First-principles data

1. Lu-doped wurtzite AlN with Lu on 16.7% of cation sites, (0001) film, +3% epitaxial strain, one Al40Lu8N48 SQS supercell: r2SCAN+rVV10 density 4.697 g/cm^3, effective polar phonon wavenumber perpendicular to c 581 cm^-1, effective frequency of polar phonons polarised along c 500 cm^-1
2. amorphous HfO2 surface with an OH density of 6.7 nm⁻², reaction C3H9OSi* + H2O → C3H10OSi + OH* at a full inhibitor layer of hexamethyldisilazane (bound by SiMe3(NHSiMe3) + H* → SiC3H9* + SiC3H11N; 2.5 per nm²), 1.19 nm² surface unit cell: HSE06-D3(BJ)//r2SCAN+rVV10 (remark: r2SCAN+rVV10 missed its lab check on layers' densities and losses; one patch of a glass that a learned potential made) activation energy from the adsorbed state 1.09 eV, E_TS − E(separated reactants) 0.20 eV, ΔE_rxn (separated reactants → adsorbed products) -0.12 eV, ΔE_rxn (separated reactants → separated products) 0.62 eV, byproduct desorption energy, E_des 0.74 eV
3. gas-phase dissociative ionization e⁻ + AlCl2(OtBu) → AlCl2 + OtBu⁺ (rearranged) + 2 e⁻: PBE0-D3(BJ)//ωB97X-D3(BJ) (remark: not checked against measurements) thermodynamic threshold energy at 0 K 10.58 eV
4. MgO (Fm-3m), B on Mg's site, charge -1, B relaxed off the site, no free-carrier scattering, 1e20 defects/cm³: r2SCAN + T-matrix and Boltzmann transport (remark: this method missed its lab check on dopants that give free carriers; the defect's scattering is probably a little low) κ_ph at T = 200 K 51.1 W/mK, κ_ph at T = 400 K 28.4 W/mK, κ_ph at T = 600 K 19.4 W/mK
5. Re on Mo's site beside an adatom of H in free-standing monolayer 2H-MoS2: HSE06 (remark: such values missed their lab check) (+2/+1) double donor level above the valence band 0.23 eV, (+2/+1) double donor level below the conduction band 1.99 eV, Fermi-level position of the +2/+1 charge-state transition, with the vacuum level as zero -6.14 eV, (+1/0) donor level above the valence band 0.74 eV, (+1/0) donor level below the conduction band 1.48 eV, Fermi-level position of the +1/0 charge-state transition, with the vacuum level as zero -5.64 eV
6. OH⁻-induced splitting of the Si–N bond of the water-solvated silicon nitride cluster Si(OH)3-NH2, no further explicit waters, etchant at 1 mol/L, associative path: LC-ωPBE-D3(BJ)/SMD//B3LYP-D4 (remark: this method missed its lab check; with so few waters the separated reactants lie too high, so the etchant seems too reactive; ωB97M-V's Si-N barriers are far below those from measured etch rates) ΔG‡ at 25 °C (maximum rise in G from the reactants or any prior minimum) 87.9 kJ mol⁻¹, log10 of the Eyring rate constant per bond (s⁻¹) at 25 °C and 1 M etchant -2.6
7. second intermediate in the aqueous cleavage of the Ge-F bond of [GeF4-F]⁻ by water, 3 further explicit waters, in pure water, associative path; at this point: adduct: B3LYP-D4/C-PCM interatomic distance r(Ge-F) for the bond to the departing group 1.861 Å, new-bond length d(Ge–O) 1.884 Å, angle θ between the newly formed bond and the bond to the leaving group (LG) 91 deg
8. beta-Si3N4 (No. 176), (C(N)–Al(Si)) defect complex, charge +1, spin 1/2, on the N site with 3 Si at a mean 1.73 Å, about C1 symmetry, nucleus: N with 2 Si at 1.71 Å and 1 Al at 1.79 Å, 3.07 Å from the atom with the most spin: HSE06 isotropic part of the nitrogen-14 hyperfine tensor 9.52 MHz, ¹⁴N dipolar HFCC A_dip (A∥ = A_iso + 2A_dip) 2.94 MHz, ¹⁴N nuclear quadrupole coupling constant -1.62 MHz, η_Q 0.64, net unpaired spin inside the atomic Voronoi polyhedron 0.054 electrons, l = 0 projected spin population in the atom's PAW sphere 0.004 electrons
9. hydroxylated α-Al2O3(0001) surface (15.3 bridging OH nm⁻²), reaction O-MoF5* + H2O → O-MoF4(OH)* + HF (co-reactant's ligand exchange; following O-H* + MoF6 → O-MoF5* + HF; the grafted Mo is bonded to one O of the surface), surface cell area 1.37 nm²: RPBE//r2SCAN+rVV10 (remark: not checked against measurements) binding energy before reaction (negative if bound) -0.30 eV, ΔE_rxn from the separated reactants to the separated products, at the most favourable site found 0.23 eV, reaction energy to the adsorbed product state, referenced to the separated reactants, before desorption -0.05 eV
10. unsupported (10-10) nanosheet of 6 cation layers taken from the wurtzite polymorph of GaN (P6_3mc), 2×1 slab model with a 33 Å² cross section, 2 HCl added to each of its two faces: r2SCAN+rVV10 (remark: not checked against measurements) average bond length d_avg in cation layer 1 from the surface (mean of both sides of the slab) 1.980 Å, average bond length d_avg in cation layer 2 from the surface (mean of both sides of the slab) 1.948 Å, average bond length d_avg in cation layer 3 from the surface (mean of both sides of the slab) 1.948 Å
11. Mo (Im-3m), Mg on Mo's site at the 1/2⟨111⟩ 71° mixed dislocation, Burgers vector 1/2⟨111⟩, line along ⟨111⟩, glide plane (110), one defect per 8.1 Å of line: PBEsol Mg nearest-neighbour distance in bulk 2.76 Å, Löwdin partial charge of Mg in bulk material 1.17 e
12. Ti(cyclo[CCHCHCHCHCH])(C6H6)* → Ti(C6H6)* + cyclo[CCHCHCHCHCH]* on Al-terminated Al3Ti(110): optB88-vdW//rev-vdW-DF2 (remark: this method puts whole depositions too far uphill) ΔE_rxn (species adsorbed separately) -0.33 eV